| compound | case | functional | remark | ΔE/A [meV/Å^2] |
|---|---|---|---|---|
| 1L-HfSe2 on polar 1L-In2S3 (α-In2Se3 type) | 1×1 on 1×1 unit cells, polar layer strained to match, value with its dipole toward HfSe2 minus value with it pointing away | rev-vdW-DF2 | not checked against measurements; rough, as the gap is nearly or fully closed; sensitive to the choice of valence shells | 0.84 |